[revPBE] orthorhombic ordered Zr0.5Ti0.5S2 (P21212) (remark: doubtful: it includes the strain energy of another functional's geometry): E − E(P4/nbm) = -128.6 meV per atom